Calculated properties

Calculations on Al8PAs5Sb2 (space group R3m) (-1% biaxial strain in the (11-20) plane) with DFT-PBEsol yield an energy relative to the unstrained structure of 2.160 meV/atom and an average in-plane stress (σ_xx + σ_yy)/2 (tensile > 0) of -1.403 GPa.
With MACE-MPA-0 (machine-learned potential), we obtain for trigonal In3Al3P5Sb (space group P3m1) (+3% equibiaxial strain in (10-10)) an energy relative to the unstrained structure of 16.11 meV/atom and an average in-plane stress (σ_xx + σ_yy)/2 (tensile > 0) of 3.377 GPa.
With DFT-PBEsol, we obtain for rhombohedral Hg3Zn2S5 (space group R3m) (+2% equibiaxial strain in (11-20)) an energy relative to the unstrained structure of 5.802 meV/atom and an average in-plane stress (σ_xx + σ_yy)/2 (tensile > 0) of 2.097 GPa.
With MACE-MPA-0 (machine-learned potential), we obtain for WTi3O8 (space group Immm) (+1.2% biaxial strain in the (001) plane) an energy relative to the unstrained structure of 4.281 meV/atom and an average in-plane stress (σ_xx + σ_yy)/2 (tensile > 0) of 4.986 GPa.
With PET-MAD-S 1.6 (machine-learned potential), we obtain for orthorhombic Y3Rh2ZnAu2 (space group Ama2) (applied [100]–[001] shear of +3%) an energy relative to the unstrained structure of 2.481 meV/atom and a shear stress σ_s of 1.280 GPa.
With DFT-PBEsol, we obtain for trigonal InAl2 (space group P-3m1) (-2% equibiaxial strain in (0001)) (remark: doubtful) an energy relative to the unstrained structure of 7.699 meV/atom.
With SevenNet-l3i5+D3(BJ) (machine-learned potential), we obtain for cubic Ba2AlNbO6 (space group Fm-3m) (+2% equibiaxial strain in (111)) an energy relative to the unstrained structure of 11.29 meV/atom and an average in-plane stress (σ_xx + σ_yy)/2 (tensile > 0) of 6.788 GPa.
Calculations on ScGe2SbTe5 (space group P3m1) (+2% biaxial strain in the (0001) plane, other dimensions held) with rev-vdW-DF2 yield an energy relative to the unstrained structure of 6.918 meV/atom and an average in-plane stress (σ_xx + σ_yy)/2 (tensile > 0) of 1.859 GPa.